Simulation summary

| Formula | Functional | Remark | ΔE‡ for passage through the sheet from the most stable site [eV] |
|---|---|---|---|
| one niobium atom on an unsupported 1T-phase TiS2 monolayer with one sulfur vacancy on the upper side | r2SCAN+rVV10 | not checked against measurements; assumes that the spin changes freely; a lower state that displaces an atom of the sheet isn't counted; a site away from the opening is lower | 1.56 |